{"formula": "wolframite TaInO4", "xc": "HSE", "mean electron mass [electron masses]": 0.98}
{"formula": "In2VF6", "sg": "C2/m", "case": "spins alternating (010) planes", "xc": "BEEF-vdW", "remark": "doubtful: it includes the strain energy of another functional's geometry", "energy relative to the ferromagnetic start [meV per V atom]": -5.56}
{"formula": "AuCuPd6", "sg": "P2/m, no. 10", "case": "fixed Ni6CuAu cell", "xc": "r²SCAN", "density of states within about 0.2 eV of the Fermi level [states/eV per atom]": 1.055}
{"formula": "Cu4PtCo2", "sg": "Imm2, no. 44", "case": "fixed Co2PtNi4 cell", "xc": "HSE", "theoretical band gap [eV]": 0.00}